First-principles data

Zn5S3Te2 (I-4m2) by LDA (remark: doubtful: it includes the strain energy of another functional's geometry) => formation energy -0.62 eV per atom
monoclinic AlScInN₃ (P2/m) by MACE-MPA-0 (machine-learned potential) => formation energy -0.85 eV per atom
orthorhombic ordered HgSe₀.₅S₀.₅ (Cmmm) by r2SCAN+D3(BJ)-ATM => formation energy -0.21 eV per atom
tetragonal Sc₂NiAl (P4/mmm) by r²SCAN => formation energy -0.50 eV per atom
Ni2MgSb (Fm-3m) by r²SCAN => formation energy -0.20 eV per atom
monoclinic ordered MoS₀.₅Se₁.₅ (C2/m) by PET-OMat-S (machine-learned potential) (remark: doubtful: it includes the strain energy of another functional's geometry) => formation energy -0.48 eV per atom
cubic NbIrSi (F4̄3m) by RPA@r2SCAN => formation energy -0.70 eV per atom
rhombohedral Cd₂YBiO₆ (R3) by GGA-PBEsol => formation energy -1.68 eV per atom
trigonal In₅GaP₅As (P3m1) by r²SCAN => formation energy -0.37 eV per atom
monoclinic SrCuLaSe₃ (P2₁/m) by GGA-PBEsol => formation energy -1.56 eV per atom
orthorhombic MnIrRhSn (Pmmm) by r²SCAN (remark: not the ground state) => formation energy -0.41 eV per atom
SrHgAsI (R-3m) by vdW-DF3-opt1 => formation energy -1.04 eV per atom